Calculated properties

Formula & System & Method & Remark & Bader charge of the attacked La [e] & Bader charge of the leaving O [e] \\
\hline
amorphous La2Si2O7 & reaction La-O + HF → La-F + H-O of one molecule with one La-O bond, at one 2.51 Å bond picked as typical, with the attacked La bonded to 7 O, and the leaving O to 1 Si and 2 La at angles of 97° and 136° to the bond, before the molecule comes & r2SCAN+rVV10 & a learned potential made the glass & 2.21 & -1.54 \\